VWO4 [Cmmm]
functional: r²SCAN+U
calculated band gap: 0.83 eV

CsAuTe2 [P4/mbm]
functional: r²SCAN+rVV10
shear modulus μ: 10 GPa
Young's modulus: 27 GPa